When TiO2 (phase not stated) is measured, the electron affinity is 3.9 eV. At the DFT-PBE level, the (010) face of brookite titanium dioxide (thickness t = 13.9 Å) shows an E_vac − E_CBM of 5.46 eV.